Si(001)-(2×1):H surface (termination intact outside the sites involved), band of the Ge-Si stretch of SiH2 bonded to C and Ge (one mode per cell) at the reacting site after the step SiH3CH3(g) → SiH2CH3* + H* (at the two atoms of one dimer (bare Ge and bare Ge)), cell area 2.4 nm² by rev-vdW-DF2 (remark: the product may have lower forms) -> d_avg of the bonds involved in the stretching mode 2.400 Å
hydroxylated monoclinic HfO2(001), with 7.6 bridging OH per nm², Cl atom (in ClMoO2; bonded to Mo; accepting an H bond from O) of the adsorbed product of the step O-H* + MoO2Cl2 → O-MoO2Cl* + HCl, coverage 0.95 per nm² by r²SCAN on r²SCAN+rVV10 geometries (remark: the product may have lower forms) -> Bader charge on Cl in the ground state -0.57 e, q_Bader(Cl) with the core hole (hole charge included) 0.08 e, number of electrons gained by the adsorbate on core-hole formation from Bader analysis, which overestimates the charge transfer 0.26